[r2SCAN] WRuIr2 (Ama2, no. 40): average QTAIM charge of W = 1.22 e, average QTAIM charge of Ru = -0.10 e, average QTAIM charge of Ir = -0.56 e